| Formula | Space group | Case | Functional | Remark | Distance between the Ge-Ge neighbours that the load stretches most (at 22.5% tensile strain) [Å] | Distance between the Ge-Ge neighbours that the load stretches most (at 23.5% tensile strain) [Å] | Distance between the Ge-Ge neighbours that the load stretches most (at 25% tensile strain) [Å] | Distance between the Ge-Ge neighbours that the load stretches most (at 27.5% tensile strain) [Å] |
|---|---|---|---|---|---|---|---|---|
| Ge | Fd3̄m | stretched along [100] with all other stress components relaxed to a constant 8 GPa hydrostatic pressure, stress and strain in excess of their hydrostatic values | r²SCAN | past the first instability in r2SCAN | 2.501 | 2.505 | 2.511 | 2.517 |